Calculated properties

When Ni₅Ir₄ [I4/mmm] is calculated with r²SCAN, the absolute value of the spin moment μ_S at the Ir site (SOC included) is 0.28 Bohr magnetons and the total spin magnetic moment with spin-orbit coupling is 3.68 μB per formula unit.
We ran r²SCAN+rVV10 on NaNpI₄ [C2/m] and found that its absolute value of the spin moment μ_S at the Np site (SOC included) is 3.70 Bohr magnetons and its total spin magnetic moment with spin-orbit coupling is 3.89 μB per formula unit.
When NaIn₂PaTe₄ [P2/m] is calculated with r²SCAN+rVV10, the absolute value of the spin moment μ_S at the Pa site (SOC included) is 0.70 Bohr magnetons.
When VRu₂Ir [Ama2] is calculated with r²SCAN, the absolute value of the spin moment μ_S at the V site (SOC included) is 0.57 Bohr magnetons and the total spin magnetic moment with spin-orbit coupling is 0.38 μB per formula unit.
When KLaPaS4 [Imma] is calculated with r²SCAN+rVV10, the absolute value of the spin moment μ_S at the Pa site (SOC included) is 0.84 Bohr magnetons and the total spin magnetic moment with spin-orbit coupling is 0.93 μB per formula unit.
When Na₃Mn₂ZrTe₆ [C2/m] is calculated with r²SCAN+rVV10, the absolute value of the spin moment μ_S at the Mn site (SOC included) is 4.34 Bohr magnetons and the total spin magnetic moment with spin-orbit coupling is 9.15 μB per formula unit.
When AgCd₂TeO₆ [P1] is calculated with r²SCAN, the absolute value of the spin moment μ_S at the Ag site (SOC included) is 0.43 Bohr magnetons.
We ran r²SCAN on Hf₂Ag₃Au [P4mm] and found that its absolute value of the spin moment μ_S at the Hf site (SOC included) is 0.19 Bohr magnetons.
We ran r²SCAN+rVV10 on In₃NpBr₇ [Cm] and found that its absolute value of the spin moment μ_S at the Np site (SOC included) is 2.90 Bohr magnetons and its total spin magnetic moment with spin-orbit coupling is 2.88 μB per formula unit.
When Sr₂CrPuO₆ [P1̄] is calculated with r²SCAN+U, the absolute value of the spin moment μ_S at the Cr site (SOC included) is 2.40 Bohr magnetons and the absolute value of the spin moment μ_S at the Pu site (SOC included) is 2.60 Bohr magnetons.
When RbUGeO₅ [C2/c] is calculated with r²SCAN+U, the absolute value of the spin moment μ_S at the U site (SOC included) is 0.83 Bohr magnetons.
When NpI3 [Cmcm] is calculated with r²SCAN+rVV10, the absolute value of the spin moment μ_S at the Np site (SOC included) is 3.73 Bohr magnetons.
We ran r²SCAN on Mn₂Hf₃S₈ [C2/m] and found that its absolute value of the spin moment μ_S at the Mn site (SOC included) is 4.23 Bohr magnetons.
We ran r²SCAN+U on Mg2MnPuO6 [R3] and found that its absolute value of the spin moment μ_S at the Mn site (SOC included) is 2.89 Bohr magnetons, its absolute value of the spin moment μ_S at the Pu site (SOC included) is 3.26 Bohr magnetons and its total spin magnetic moment with spin-orbit coupling is 6.84 μB per formula unit.
We ran r²SCAN on Bi₂ScIrO₈ [Cmmm] and found that its absolute value of the spin moment μ_S at the Ir site (SOC included) is 0.47 Bohr magnetons and its total spin magnetic moment with spin-orbit coupling is 1.04 μB per formula unit.
We ran r²SCAN+rVV10 on Ba6TlSb2I3 [C2/m] and found that its absolute value of the spin moment μ_S at the Tl site (SOC included) is 0.40 Bohr magnetons.
We ran r²SCAN+rVV10 on Cs₂ReO₂S₂ [C2/c] and found that its absolute value of the spin moment μ_S at the Re site (SOC included) is 0.25 Bohr magnetons.
When CrRh₆Ir [P4/mmm] is calculated with r²SCAN, the absolute value of the spin moment μ_S at the Cr site (SOC included) is 2.77 Bohr magnetons.
We ran r²SCAN on Hg₂OsF₈ [P1̄] and found that its absolute value of the spin moment μ_S at the Os site (SOC included) is 0.96 Bohr magnetons.
We ran r²SCAN on VCuSn4 [P4/mcc] and found that its absolute value of the spin moment μ_S at the V site (SOC included) is 1.76 Bohr magnetons.
We ran r²SCAN+U on Ba3CrPu2O9 [P3m1] and found that its absolute value of the spin moment μ_S at the Cr site (SOC included) is 2.43 Bohr magnetons and its total spin magnetic moment with spin-orbit coupling is 3.67 μB per formula unit.
We ran r²SCAN+rVV10 on Rb₄La₃UTe₈ [R3̄m] and found that its absolute value of the spin moment μ_S at the U site (SOC included) is 2.66 Bohr magnetons and its total spin magnetic moment with spin-orbit coupling is 2.89 μB per formula unit.
We ran r²SCAN on LiMnIrO₆ [C2] and found that its absolute value of the spin moment μ_S at the Mn site (SOC included) is 2.32 Bohr magnetons and its absolute value of the spin moment μ_S at the Ir site (SOC included) is 0.57 Bohr magnetons.
When Tl₂CdNiF₆ [Fm3̄m] is calculated with r²SCAN+U, the absolute value of the spin moment μ_S at the Ni site (SOC included) is 1.75 Bohr magnetons.
When Gd₇RuI₁₂ [R3̄] is calculated with r²SCAN+rVV10, the absolute value of the spin moment μ_S at the Ru site (SOC included) is 0.43 Bohr magnetons.
When Rb₃TlPu₃Se₈ [R3̄m] is calculated with r²SCAN+rVV10, the absolute value of the spin moment μ_S at the Pu site (SOC included) is 4.36 Bohr magnetons and the total spin magnetic moment with spin-orbit coupling is 13.34 μB per formula unit.
We ran r²SCAN+U on Co₂V₃W(PO₄)₆ [P1] and found that its absolute value of the spin moment μ_S at the Co site (SOC included) is 2.67 Bohr magnetons, its absolute value of the spin moment μ_S at the V site (SOC included) is 1.51 Bohr magnetons, its absolute value of the spin moment μ_S at the W site (SOC included) is 0.43 Bohr magnetons and its total spin magnetic moment with spin-orbit coupling is 1.04 μB per formula unit.
We ran r²SCAN+rVV10 on Tl₂MgNpSe₄ [P2/m] and found that its absolute value of the spin moment μ_S at the Np site (SOC included) is 2.90 Bohr magnetons.
When Ce3AmZr4O14 [R-3m] is calculated with r²SCAN+U, the absolute value of the spin moment μ_S at the Ce site (SOC included) is 0.92 Bohr magnetons, the absolute value of the spin moment μ_S at the Am site (SOC included) is 5.24 Bohr magnetons and the total spin magnetic moment with spin-orbit coupling is 8.81 μB per formula unit.
When Tl2ReCl2F4 [C2/m] is calculated with r²SCAN+rVV10, the absolute value of the spin moment μ_S at the Re site (SOC included) is 1.38 Bohr magnetons.
We ran r²SCAN on SrAlOsO₅ [C2/c] and found that its absolute value of the spin moment μ_S at the Os site (SOC included) is 1.12 Bohr magnetons.
When Na₂ReCl₆ [R3̄] is calculated with r²SCAN+rVV10, the absolute value of the spin moment μ_S at the Re site (SOC included) is 1.80 Bohr magnetons.